First-principles data

DFT (r2SCAN) run on Sc2Al3(100) surface in No. 43 finished: electron work function = 3.78 eV
r2SCAN+U run on Cu2Mg(PO4)2 in P1 finished: calculated density = 3.99 g/cm³, energy relative to competing phases = 0 meV/atom
an independent-particle absorption spectrum (r2SCAN+rVV10, shifted to HSE06's gap) run on hexagonal InGaO3 in P63/mmc finished: calculated blueshift of the optical absorption onset from the electronic band gap = 0.26 eV, optical birefringence at 589 nm = 0.016, n(589 nm) = 1.98
DFT (r2SCAN) run on AgZnGaS3 in No. 8 finished: calculated density = 4.49 g/cm³, energy relative to competing phases = 22 meV/atom, atomization energy per atom = 3.39 eV atom⁻¹
phonons at Γ and the response to a field (r2SCAN+rVV10) run on half-Heusler ScNiBi finished: static dielectric constant used in AMSET = 23.1, effective polar optical phonon energy = 29 meV
AMSET without the carriers' screening of phonons (r2SCAN's bands fitted to HSE06's, with spin-orbit coupling) run on Cs2SiSe3 in No. 12 finished: μe (AMSET, 900 K) = 1 cm2/V·s, maximum n-type power factor at 900 K (AMSET) = 0.6 μW/(cm K²), n-type Seebeck coefficient S (10¹⁹ cm⁻³, 900 K, AMSET) = -460 μV K⁻¹, zT_max (n-type, 900 K, assumed κ_lat) = 0.05, electron mobility μe at 900 K along the second-highest-mobility axis (AMSET) = 1 cm2/V·s, electron POP scattering rate at 900 K (undoped crystal) = 1526.5 per ps
r2SCAN+rVV10 run on CdSnSb2 in I-42d finished: visible light transmission (VLT) at 200 nm film thickness = 0.00 %, −ε1/ε2 at 555 nm = 0.00, reflectance R at λ = 555 nm = 37 %, reflectance difference between polarizations at 555 nm = 1 points
DFT (r2SCAN) run on Cu2ZnGeTe2S2 in No. 5, temperature: 300, carriers: electrons, doping: 19 finished: effective polar optical phonon energy = 28 meV, P-wave modulus (AMSET input) = 107 GPa
r2SCAN+U+rVV10 run on CuCdVO4 in Cmcm finished: ΔHf = -1.73 eV atom⁻¹
DFT (r2SCAN) run on CaFe3O5 in No. 63 finished: calculated electronic band gap = 0.00 eV
DFT (r2SCAN) run on AlB in No. 160 finished: spread of the SC gap Δ(k) over the FS (r2SCAN, incl. any SOC correction) = 69 %, λL (clean limit) = 29 nm, ξ0 (clean limit, r2SCAN + any SOC correction) = 596 nm, λ⟨ω²⟩ (r2SCAN, with any SOC correction) = 823 meV², ω_log (r2SCAN, with any SOC correction) = 28.3 meV
DFT (r2SCAN) run on Ta2NbB2(301) surface in No. 127 finished: surface formation energy = 3.39 J m⁻²
DFT (r2SCAN) run on Zr4Zn2O in C2/m finished: intrinsic resistivity at 300 K = 84.5 micro-ohm cm
G0W0 from r2SCAN, with spin-orbit coupling where it matters, at 300 K run on Cd3TeSe2 in No. 156, start: r²SCAN, carriers: electrons finished: G0W0 electron density-of-states effective mass = 0.11 m_e
hybrid DFT (HSE06) run on Cu2HgGeTe3Se in No. 8 finished: calculated Eg (direct) = 0.39 eV
Boltzmann equation in the hybrid HSE06 run on AlSb in F-43m finished: relative coherence contribution to the lattice thermal conductivity at 300 K (BTE, HSE06) = 0.40 %, max-to-min anisotropy ratio of the phonon thermal conductivity at 300 K from HSE06 BTE calculations = 1.00, lattice thermal conductivity along the least conductive direction at 300 K (BTE, HSE06) = 60.56 W/(m·K), mean relative phonon linewidth at 300 K (BTE, HSE06) = 0.16 %, mean phonon thermal conductivity at 300 K from Boltzmann transport with the HSE06 hybrid functional = 60.56 W/(m·K), HSE06 mean lattice thermal conductivity κ_lat at 300 K including boundary scattering in 50 nm grains = 11.6 W/(m·K); vs measured: thermal conductivity 0.57 W/(cm K) (300 K, lattice part)
r2SCAN+rVV10 run on LaPrS3 in No. 62 (remark: 4f moments left out) finished: magnetization M = 0.00 μ_B/atom
r2SCAN+rVV10 run on Ag2TeS3 in Cc, (001) surface (remark: may be polar) finished: surface formation energy = 0.46 J m⁻²
DFT-PBEsol run on Sc8C2N3(311) surface in No. 12 finished: surface formation energy = 1.54 J m⁻²
r2SCAN+rVV10 run on K2In2Te3 in C2/m finished: maximum acousto-optic figure of merit M2 for longitudinal waves = 28.80 10⁻¹⁵ s³/kg, maximum Brillouin figure of merit n⁷p²/(ρv) = 699.6 10⁻⁹ m² s/kg, mean refractive index change per unit pressure = 24.94 10⁻³ per GPa, maximum stress-optic coefficient = 32.72 per TPa
DFT (r2SCAN) run on Ti5Si3N in No. 193 finished: average interband ε2 from 800 to 2500 nm = 30.9, average 700–1350 nm optical absorption per particle volume for a small spherical nanoparticle in water = 4.9 μm² per μm³, average 400–700 nm optical absorption per particle volume for a small spherical nanoparticle in water = 13.2 μm² per μm³
r2SCAN+rVV10 run on La2PtO4 in No. 64 finished: ΔHf = -2.86 eV atom⁻¹
DFT (r2SCAN) run on FeSi-type RuGe finished: κph,a (300 K, r2SCAN BTE) = 8.95 W/(m·K), lattice thermal conductivity along the b axis at 300 K (BTE, r2SCAN) = 8.95 W/(m·K), phonon thermal conductivity along the c axis at 300 K from r2SCAN Boltzmann transport calculations = 8.95 W/(m·K), κ-weighted median phonon MFP (r2SCAN, BTE, 300 K) = 33.7 nm, isotope-pure κph at T = 300 K, averaged over directions (BTE, r2SCAN) = 9.33 W/(m·K), four-phonon contribution to the total scattering rate of heat-carrying phonons at 300 K (BTE, r2SCAN) = 4.4 %
r2SCAN+rVV10, from the optical spectrum run on C36 MgNi2, wavelength: 1000, thickness: 10 finished: Drude plasma energy ħω_p = 3.48 eV